DFT results

Co on B's site in BN (F-43m) (charge -1, spin 3/2, about Td symmetry, nucleus: B with 4 N at 1.56 to 1.57 Å, 3.61 Å from the atom with the most spin, mean of 6 alike) was studied in PBEsol on HSE06 geometries, where its ¹¹B isotropic HFCC equals -0.11 MHz, its dipolar hyperfine coupling T of ¹¹B (A∥ = a_iso + 2T) equals 0.49 MHz, its e²qQ/h for ¹¹B equals -0.17 MHz and its net spin within the atom's Voronoi cell equals 0.001 electrons.